Crystal	Space group	System	lab value	Method	Remark	Result
rhombohedral SnSb2Te4	R-3m	under 1.5 GPa	-	TM	doubtful: the gap is so narrow that the bands may be crossed or inverted	calculated smallest direct gap 0.142 eV
lonsdaleite Si	-	-	Si (Fd-3m): longitudinal speed of sound = 8.43 km/s (approximate), transverse speed of sound = 5.32 km/s (298 K, quasi-isotropic); Si (cubic, Fd-3m): Poisson's ratio = 0.28; Si (diamond, Fd-3m): Knoop hardness = 1150 kgf/mm² (300 K)	GGA-PBEsol	-	elastic constant C33 211.3 GPa; elastic constant C44 47.23 GPa; Poisson's ratio (Hill average) 0.235; Vickers hardness (empirical estimate) 9.123 GPa; longitudinal speed of sound in a polycrystal 8.659 km/s; transverse speed of sound in a polycrystal 5.097 km/s
tetragonal V2NbCu3	P4/mmm	-	-	HSE	-	elastic constant C33 236.5 GPa; elastic constant C44 104.4 GPa; Poisson's ratio (Hill average) 0.349; longitudinal speed of sound in a polycrystal 5.516 km/s; transverse speed of sound in a polycrystal 2.657 km/s; elastic Debye temperature 375.4 K
AmOCl	P4/nmm	+0.75% uniaxial strain along [110]	-	PBEsol+SOC	-	net magnetic moment 1.89 μB per atom